Calculated properties

Calculations on a neutral Pt vacancy (site 3 of 5) in TiPt12In3 [P4/mmm] (32-atom cell, from the pure elements) with OFR2 (remark: doubtful: it includes the strain energy of another functional's geometry) yield a defect formation energy of 1.35 eV.
Calculations on Ag substituting for Pb (site 2 of 3) in Pb3CdSnTe5 [Cm] (1 in 9) with DFT-LDA (remark: doubtful: it includes the strain energy of another functional's geometry) yield a ΔE_sub of 1.01 eV.
With BEEF-vdW, we obtain for cubic IrRhAl2 intermetallic [Fm-3m, No. 225] a near-Fermi-level density of states (DOS, window half-width ≈ 0.2 eV) of 0.334 states/eV per atom and a Fermi-surface average of v_F of 4.457 10⁵ m/s.
Calculations on a sheet of orthorhombic NbGeTe4 [Cmc2_1, No. 36] (number of layers: 1) with rVV10 yield a near-Fermi-level density of states (DOS, window half-width ≈ 0.2 eV) of 0.490 states/eV per atom.
With DFT (PBEsol), we obtain for the (110) surface of cubic cesium potassium iridium hydride Cs2KIrH6 [Fm-3m, No. 225] (6.2 Å slab) a surface energy of 0.30 J/m2.
Calculations on the (100) surface of tetragonal calcium ruthenium rhodium carbide CaRuRhC2 [I-4m2, No. 119] (7.4 Å slab) with r2SCAN+SOC yield a workfunction of 4.56 eV.
Calculations on Mo_Cr^{0} in cubic Mo3Cr intermetallic [Pm-3n, No. 223] (32-atom simulation cell, Mo-rich chemical potentials) with r2SCAN-L (remark: doubtful: it includes the strain energy of another functional's geometry) yield a defect formation energy of 0.62 eV.
With r2SCAN meta-GGA, we obtain for the (101) surface of tetragonal Hf5Ru4In intermetallic [P4/mmm, No. 123] (9.4 Å slab) a surface energy of 2.48 J/m2.
Calculations on V_Ge^{0} (next to 3 Co and 7 Ni) in orthorhombic cobalt nickel germanide CoNiGe [Pmc2_1, No. 26] (24-atom host supercell) with DFT (PBEsol) yield a mean radial shift ⟨Δr⟩ of the defect's first neighbours (negative if inward) of -0.093 angstrom and a largest displacement of a host atom of 0.608 angstrom.
Calculations on Sc2Zr6SO [Fm-3m] with DFT (PBEsol) yield a formation enthalpy of -0.93 eV/atom.
Calculations on S_i^{0} in rhombohedral magnesium scandium sulfide MgScS2 [R-3m, No. 166] (28-atom supercell, elemental reference states) with MACE-MPA-0 (machine-learned potential) yield a defect formation energy of 1.62 eV.
Calculations on Zn2SiO4 [I-42d] with DD-r2SCANH yield a computed largest gap near E_F of 6.378 eV and a computed energy separation between the highest filled and lowest empty states of 6.378 eV. When Zn2SiO4 (willemite, R-3) is measured, the band gap is 5.4 eV.
With MACE-MPA-0+D3(BJ) (machine-learned potential), we obtain for the (010) surface of CdZn2Se3 [Cc] (18.4 Å film) a surface energy of 0.51 J/m2.
Calculations on the (11-20) surface of rhombohedral Pt2PdNi4 intermetallic [R3m, No. 160] (4.0 Å slab) with r2SCAN meta-GGA yield a surface energy of 2.08 J/m2.
Calculations on the (110) surface of tetragonal Sc4CoCu3 intermetallic [P4/mmm, No. 123] (8.9 Å slab) with HISS yield a spin polarisation in the vicinity of the Fermi level of 1.21 % and a highest spin magnetic moment among all atomic sites of 1.699 μB.
With PET-OMAD-S (machine-learned potential), we obtain for Ru4RhAl5 [P4/mmm] a volume per atom of 13.1 A^3/atom.